C₈H₉BF₅NS (space group P1̄) by r2SCAN+rVV10 → nearest-neighbour H–N distance 1.02 Å, nearest-neighbour C–H distance 1.09 Å, nearest-neighbour H–B distance 1.20 Å, nearest-neighbour C–F distance 1.33 Å, nearest-neighbour spacing d(C–C) 1.38 Å, nearest-neighbour C–S distance 1.76 Å
K₂Ni₃Te₄ (space group Fmmm) by r2SCAN+rVV10 → average electron effective mass 0.61 mₑ
CoGa2Se4 (space group P-3m1) by r2SCAN+rVV10 → heat of formation -0.56 eV atom⁻¹
Tl2RaO2 (space group R-3m) by r2SCAN+rVV10 → valence-band separation E_v1 − E_v2 0.78 eV
C11H11NO5Zn (space group P-1) by r2SCAN+rVV10 shifted to the HSE06 gap → E_onset (direct absorption, α = 1/μm) 4.52 eV, calculated absorption threshold measured from the band-gap energy 0.07 eV, E_onset (direct absorption, α = 10/μm) 4.96 eV, linear absorption coefficient (direct transitions, 589 nm) 0.00 per μm, limiting efficiency of a 0.5-micrometre-thick solar cell based on the direct absorption spectrum 0.0 %
CaPt₆B₄ (space group P3̄m1) by r²SCAN → average interband dielectric loss factor ε″ over the 800–2500 nm band 17
Ti₂V₂Co (space group I4/mmm) by r²SCAN → K_0 158 GPa
VCrGa (space group I4mm) by r2SCAN shifted to the HSE06 gap → calculated absorption threshold measured from the band-gap energy 0.99 eV, E_onset (direct absorption, α = 10/μm) 1.86 eV, linear absorption coefficient (direct transitions, 589 nm) 33 per μm, limiting efficiency of a 0.5-micrometre-thick solar cell based on the direct absorption spectrum 7.5 %